Sc₂SbSe [P4/mmm, no. 123]
functional: DFT-LDA
density of states within about 0.2 eV of the Fermi energy: 0.441 states/eV per atom
average band velocity magnitude at E_F: 5.629 10⁵ m/s
modulus of rigidity (Hill average): 49.08 GPa
Young's modulus (Voigt–Reuss–Hill average): 123.5 GPa
c11: 144.8 GPa
c12: 86.33 GPa

TaSi2C3 [P3m1]
functional: TM
V/N: 11.5 Å³ per atom

SnGe₂C [R3m, no. 160]
functional: DFT-LDA
density of states within about 0.2 eV of the Fermi energy: 0.068 states/eV per atom

YCu₄Al [F4̄3m, no. 216]
functional: rev-vdW-DF2
density of states within about 0.2 eV of the Fermi energy: 0.141 states/eV per atom

Zr₅Hg [P4/mmm, no. 123]
functional: MS-PBEl
formation energy: -0.12 eV per atom

CsNdSe2 [R-3m]
functional: SevenNet-l3i5 (machine-learned potential)
bulk modulus K: 30 GPa

CdSn₂Se₂Te [P3m1, no. 156]
functional: HISS+SOC
V/N: 28.5 Å³ per atom

K₄ZnNiSe₄ [C2/m, no. 12]
functional: SevenNet-l3i5 (machine-learned potential)
remark: doubtful: the cell and its end members may not have kept one structure
alloy formation enthalpy from the Immm parent compounds K₂NiSe₂ and K₂ZnSe₂: 5.984 meV atom⁻¹

K2PbGeBr6 [R3], at 3 GPa
functional: DFT (r2SCAN)
lowest zone-center optical phonon frequency (negative if imaginary): 22.93 cm^-1
average high-frequency dielectric constant: 4.742
n_avg (long-wavelength limit, mean over directions): 2.178

HfV₃N₄ [Pmm2, no. 25], at the lattice parameters of HfNb₃N₄
functional: rSCAN
density of states within about 0.2 eV of the Fermi energy: 0.428 states/eV per atom
near-E_F spin polarization: 12.35 %
highest spin magnetic moment among all atomic sites: 1.781 μ_B

ScTiP₂ [R3̄m, no. 166], at 5 GPa
functional: hybrid DFT (HSE06)
lowest zone-center optical phonon frequency (negative if imaginary): 220.2 cm^-1

BeZnTe₂ [R3m, no. 160], +3% equibiaxial strain in (0001)
functional: DFT (r2SCAN)
out-of-plane strain normal to (0001): -1.419 %

Hf₂ZrVN₂ [Pm, no. 6]
functional: rMS-RPBEl
density of states within about 0.2 eV of the Fermi energy: 0.460 states/eV per atom

ZrOHI [R3̄m, no. 166], at 4 GPa
functional: r2SCAN+D3(BJ)
remark: without LO-TO splitting
highest phonon wavenumber at q = 0 (without LO–TO splitting): 1310 cm^-1

Cu₂GeTe₃ [Imm2, no. 44], +1% equibiaxial strain in (010)
functional: PET-MAD-S 1.6 (machine-learned potential)
V/N: 27.2 Å³ per atom

TaGaCo₂ [I4/mmm, no. 139]
functional: DFT (PBEsol)
remark: doubtful: the cell and its end members may not have kept one structure
alloy formation enthalpy from the I4/mmm parent compounds TaCo₃ and TaGa₃: -181.1 meV atom⁻¹